{"compound": "C2H4N4S", "space_group": "P21/c", "method": "r2SCAN+rVV10", "bulk modulus divided by modulus of rigidity": 2.44, "vl [km/s]": 4.00, "shear-wave speed cs [km/s]": 2.06, "mean sound velocity vm [km/s]": 2.31, "Debye temperature θD [K]": 321, "κL,min [W/mK]": 0.99}